Formula & Case & Method & Remark & Grafting density σ with the lower energy per molecule (tested at 3.46 and 4.33) [molecules/nm²] \\
\hline
pristine NiAl(110) & ordered monolayer of the alkyne C10H18 (R-C≡CH → RCC* + ½ H2, R = octyl) & BEEF-vdW on rev-vdW-DF2 geometries & this kind of calculation missed its lab check & 4.33 \\